Calculated properties

compound & symmetry & system & method & remark & result \\
\hline
Sr2CuO2Cl & R-3m & S substituting for Cl, 1 in 4 & PBEsol & - & net spin moment of the cell 0.999 μB; largest spin moment on one atom 0.189 μB \\
L12 CrPt3 & Pm-3m & Zr substituting for Pt, 1 in 24 & r2SCAN & doubtful & net spin moment of the cell 25.74 μB \\
chromium palladium oxide CrPd$_{2}$O$_{6}$ & - & neutral Cr-on-Pd antisite (CrPd) in a sheet, 27-atom supercell & TPSS & - & net spin moment of the cell 8 μB; largest spin moment on one atom 2.086 μB \\
K$_{2}$FeO$_{6}$I & Fm-3m & neutral He in an interstitial position ($\mathrm{He_{i}}$), 40-atom supercell & r2SCAN & not the ground state & net spin moment of the cell 20 μB; largest spin moment on one atom 4.030 μB \\
Cr4BiSe8 & R-3m & Fe substituting for Cr (site 1 of 2), 1 in 8 & sX-LDA & - & net spin moment of the cell 24.41 μB; largest spin moment on one atom 4.276 μB \\
intermetallic TiRhCuSn & F-43m & neutral Ti-on-Cu antisite (TiCu), 32-atom supercell & rev-vdW-DF2 & doubtful: the moment doesn't fit the electron count, so bands are partly filled on this k-mesh & net spin moment of the cell 2.187 μB; largest spin moment on one atom 0.958 μB \\
MgCd2ZnSe4 & P3m1 & P substituting for Se (next to 3 Mg and 1 Zn), 1 in 16 & WC & doubtful: the moment doesn't fit the electron count, so bands are partly filled on this k-mesh & net spin moment of the cell 0.720 μB; largest spin moment on one atom 0.152 μB \\
NiWO4 & P2/c & Al substituting for W, 12.5% Al & r²SCAN+rVV10 & not the ground state & net spin moment of the cell 17 μB; largest spin moment on one atom 1.760 μB \\
Rb2NaHoF6 & I4/m & Y substituting for Ho, 1 in 4 & r2SCAN & - & net spin moment of the cell 12 μB; largest spin moment on one atom 3.889 μB \\
spinel ZnGa$_{2}$O$_{4}$ & Fd-3m & Ir substitutional on Zn (IrZn), on 1 of 4 sublattice sites & r2SCAN & - & net spin moment of the cell 3 μB \\
Ni$_{5}$SiSe$_{2}$ & - & neutral Ni-on-Se antisite (NiSe) in a sheet, 32-atom supercell & SCAN+rVV10 & doubtful: the moment doesn't fit the electron count, so bands are partly filled on this k-mesh & net spin moment of the cell 1.24 μB; largest spin moment on one atom 0.281 μB \\
cesium lithium hafnium selenide Cs$_{2}$Li$_{2}$HfSe$_{4}$ & C222 & Ba substitutional on Cs (BaCs), on 1 of 8 sublattice sites & N12 & - & net spin moment of the cell 0.936 μB; largest spin moment on one atom 0.138 μB \\
SnGe3Si2N8 & R-3m & Ga substituting for Si, 1 in 4 & r2SCAN & - & net spin moment of the cell 0.993 μB; largest spin moment on one atom 0.123 μB \\
Hf3Fe2Cu & P4/mmm & neutral Cu-on-Fe antisite, 24-atom cell & PBEsol & doubtful & net spin moment of the cell 0.394 μB \\
lanthanum tantalum oxide LaTa$_{3}$O$_{9}$ & Pnma & neutral Ta-on-La antisite (TaLa), 52-atom supercell & HSE06 & doubtful: the k-mesh, or the interpolation on it, may be too coarse & net spin moment of the cell 2 μB; largest spin moment on one atom 0.747 μB \\
Cs$_{3}$Cd$_{3}$SCl$_{5}$Br$_{3}$ & Cm & intermediate pair & PBEsol & - & net spin moment of the cell 2 μB; largest spin moment on one atom 0.617 μB; interaction energy of the pair (negative for attraction) -0.023 eV \\